Simulation summary

WC gives tetragonal MoTiTe4 in No. 123 ((001) in-plane biaxial strain of +0.75%) a density of states within about 0.2 eV of the Fermi level of 1.097 states/eV per atom, a spin polarisation near the Fermi level of 6.38 % and a largest spin moment on one atom of 1.302 μB.
DFT-PBEsol gives orthorhombic CoB in No. 62 ((001) in-plane biaxial strain of -1.5%) (remark: doubtful) a density of states within about 0.2 eV of the Fermi level of 0.144 states/eV per atom.
DFT (r2SCAN) gives rhombohedral SiC in No. 160 a density of states within about 0.2 eV of the Fermi level of 0.144 states/eV per atom.
DFT (LDA) gives body-centered cubic Au a density of states within about 0.2 eV of the Fermi level of 0.275 states/eV per atom and a mean Fermi velocity of 14.25 10⁵ m/s.
DFT-PBE predicts that rhombohedral LaYTi2O6 in No. 155 (pressure: 8 GPa) has a density of states within about 0.2 eV of the Fermi level of 0.411 states/eV per atom, a spin polarisation near the Fermi level of 63.28 % and a largest spin moment on one atom of 0.742 μB.
SCAN predicts that tetragonal TiNbN2 in No. 123 (under uniaxial strain of +0.8% in the [001] direction) (remark: doubtful: the k-mesh, or the interpolation on it, may be too coarse) has a density of states within about 0.2 eV of the Fermi level of 0.466 states/eV per atom and a mean Fermi velocity of 7.659 10⁵ m/s.
DFT-PBEsol predicts that orthorhombic Ag3Cu2NiSn2 in No. 25 ((001) in-plane biaxial strain of -0.75%) has a density of states within about 0.2 eV of the Fermi level of 0.338 states/eV per atom, an energy relative to the unstrained cell of 0.840 meV/atom and a mean in-plane stress, positive in tension of -1.087 GPa.
TPSS predicts that RhSi in P21/c (-3.6% uniaxial strain along [001]) (remark: doubtful: the average over energy may be far from the value at the Fermi level itself, and can even change the other way) has a density of states within about 0.2 eV of the Fermi level of 0.080 states/eV per atom.
RPBE predicts that tetragonal Ca2CdNiO6 in No. 123 (lattice fixed to that of Ca2MnNiO6) has a density of states within about 0.2 eV of the Fermi level of 0.659 states/eV per atom, a spin polarisation near the Fermi level of -59.12 % and a largest spin moment on one atom of 0.318 μB.
WC gives orthorhombic WTiGe2 in No. 25 (under uniaxial strain of -2.25% in the [001] direction) a density of states within about 0.2 eV of the Fermi level of 0.436 states/eV per atom and a mean Fermi velocity of 5.738 10⁵ m/s.
optB86b-vdW gives monoclinic PdNiGeSi in No. 6 (under uniaxial strain of +2.4% in the [100] direction) a density of states within about 0.2 eV of the Fermi level of 0.298 states/eV per atom.
DFT (r2SCAN) predicts that cubic MoAg in No. 221 has a density of states within about 0.2 eV of the Fermi level of 1.272 states/eV per atom and a mean Fermi velocity of 4.191 10⁵ m/s.